Simulation summary

| formula | symmetry | functional | static dielectric constant κ | measured |
|---|---|---|---|---|
| CaHfSi₂O₇ | C2, monoclinic | r²SCAN | 11.2 | - |
| SrMoF₇ | P2₁, monoclinic | r2SCAN+U and HSE06 | 9.2 | - |
| Cs₂AgSbCl₆ double perovskite | - | r2SCAN and r2SCAN+rVV10 | 10.5 | - |
| AgIn₅Se₄S₄ | P-42m, tetragonal | r2SCAN and r2SCAN+rVV10 | 10.5 | - |
| Ba₂HfTe₂S₂ | I4/mmm, tetragonal | r2SCAN and r2SCAN+rVV10 | 25.4 | - |
| C₇H₃KN₂O₆ | C2/c, monoclinic | r2SCAN and r2SCAN+rVV10 | 4.2 | - |
| PtAsP | P2₁3, cubic | r²SCAN | 23.0 | - |
| Pb₃V₂O₈ | P2₁/c, monoclinic | r²SCAN | 46.6 | static permittivity 30 (ceramic, 298 K, approximate value) |
| C5H9ErN2O8 | C2221 | r2SCAN and r2SCAN+rVV10 | 6.0 | - |
| BaBi₂F₈ | C2/m, monoclinic | r²SCAN | 28.5 | - |
| NaP4N7 | C2/c | r²SCAN | 8.4 | - |
| MgZnSe2 | Pmn21 | r2SCAN and r2SCAN+rVV10 | 7.9 | - |